1. orthorhombic PbNi₂O₃ (space group Cmmm), 6 GPa: DFT-LDA (remark: doubtful) volume per atom 12.1 Å3/atom
2. monoclinic ordered Ga₀.₅Al₀.₅As (space group Cm), -1.5% uniaxial deformation along [100]: GFN1-xTB (tight binding) E(ε) − E(0) 1.534 meV atom⁻¹, tension-positive uniaxial stress -1.423 GPa
3. hexagonal Ge₂Sb₂Te₅: r2SCAN+rVV10 (remark: doubtful: it includes the strain energy of another functional's geometry) heat of formation -0.08 eV/atom; vs expt.: formation enthalpy -96.16 kJ/mol (layered tetradymite-like, 298 K, silver-saturated, extrapolated from 455-505 K, EMF of galvanic cells)
4. orthorhombic PbGeO₂ (space group Cmc2₁): GGA-PBE electron effective mass m* 0.40 m0